DFT results

When a two-dimensional structure of In3SeF7 (P3m1) (number of layers: 1) is calculated with r2SCAN+D4 (remark: doubtful), the electron affinity is 4.29 eV.

We ran WC on the (311) facet of L12 PtNi3 (Pm-3m) (thickness t = 6.5 Å) (remark: doubtful: it includes the strain energy of another functional's geometry) and found that its surface energy is 2.81 J/m2.

We ran SOGGA on In5Se (Cm) (remark: doubtful: it includes the strain energy of another functional's geometry) and found that its formation energy is -0.07 eV/atom.

When In2B25P27 (R3m) (large pair separation) is calculated with r2SCAN+D3(BJ), the calculated widest gap near the Fermi level is 1.065 eV and the calculated gap between filled and empty levels is 1.065 eV.